Calculations on O on Se's site next to a vacancy of W in 2H-WSe2 (P63/mmc) (2H polytype, at the measured lattice, charge -1, Cs symmetry) with r²SCAN (remark: the ground state's spin is unsure) yield a mean O–W distance (defect O to 2 W neighbours) of 1.952 Å and a total magnetic moment (spin contribution) of 1 Bohr magnetons.